Simulation summary

DFT-LDA gives Sc5AlN6 (P31m) (remark: doubtful: it includes the strain energy of another functional's geometry) an E_mix (ref. AlN and ScN, both P63mc) of 62.95 meV atom⁻¹.